Simulation summary

harmonic transition-state theory on RPBE//rev-vdW-DF2 predicts that the reaction Ti(CH3)Cl* → TiCl* + CH3* on Al-terminated Al3Ti(110) precovered with 5.7 Al(CH3) per nm² (1.4 nm² cell) (remark: the layer rearranges into a lower form than its reference; the layer has a lower arrangement that the search missed; the saddle has no imaginary mode on a rigid slab; the search may have missed a lower arrangement of the layer) has a log10 of the backward rate constant in s⁻¹ (300 °C, per site at unit coverages) of 6.0.